Computed values

With PBEsol, we obtain for a sheet of HfSn2Te4SSe a mean distance to the nearest neighbour of 2.729 Å, a height between the outermost atoms of 3.625 Å, a lattice constant a of 3.758 Å, a lattice constant b of 21.27 Å, a mean distance from S to its 3 nearest neighbours of 2.617 Å and a mean distance from Te to its 3 nearest neighbours of 2.934 Å.
Calculations on a 2D form of MoWS₂O₂ with PBEsol+U yield an energy of mixing from WMoO4 and WMoS4 as such sheets of 48.49 meV/atom.
Calculations on a 2D form of ordered Sn₀.₅Ge₀.₅S (space group Pmc2₁, No. 26) (3 layers) with HSE06@PBE (remark: doubtful) yield an electron affinity of 4.11 eV.
With PBEsol, we obtain for Na3Pb2 (space group C2/m) (remark: doubtful) a density of states within about 0.2 eV of the Fermi level of 0.286 states/eV per atom.